Na2PdO3 (space group No. 12) by SevenNet-0 (machine-learned potential) -> energy of formation -1.09 eV/atom
HgHCl (space group P1) by optB88-vdW -> energy of formation -0.49 eV/atom
BaLaCuS2Se (space group No. 63) by HSE -> energy of formation -1.91 eV/atom
Ba3MgN (space group No. 221) by r²SCAN -> energy of formation -0.27 eV/atom
Mg4LaZn (space group No. 123) by r2SCAN+rVV10 -> energy of formation -0.07 eV/atom
Sc2NiZn (space group No. 123) by r²SCAN -> energy of formation -0.46 eV/atom
CaRu2BGe2 (space group No. 123) by GGA-PBEsol -> energy of formation -0.47 eV/atom
Al2AsSb (space group R3m) by r2SCAN+D4 (remark: doubtful: it includes the strain energy of another functional's geometry) -> energy of formation -0.37 eV/atom
Mg2NaInSe4 (space group No. 8) by GGA-PBEsol -> energy of formation -0.95 eV/atom
Ga2Al2In3P7 (space group Imm2) by r²SCAN -> energy of formation -0.51 eV/atom
V2SSe2Te (space group No. 156) by r2SCAN+D3(BJ) -> energy of formation -0.80 eV/atom
Fe2CoPt6Ni3 (space group No. 12) by SevenNet-0 (machine-learned potential) -> energy of formation -0.13 eV/atom
BaIr2B2 (space group Fddd) by r²SCAN -> energy of formation -0.60 eV/atom
B5N4Sb (space group No. 82) by GGA-PBEsol -> energy of formation -0.19 eV/atom
Mg4SnTe5 (space group No. 139) by optB86b-vdW (remark: doubtful: it includes the strain energy of another functional's geometry) -> energy of formation -0.73 eV/atom
CsTlCu2Br4 (space group No. 23) by r²SCAN -> energy of formation -1.00 eV/atom